Computed values

Task: estimate the PBE+D3(BJ) result for tetragonal CuO₂Sn [I4mm, no. 107].
Answer: lowest optical phonon at the zone centre (negative if imaginary) 158.6 cm⁻¹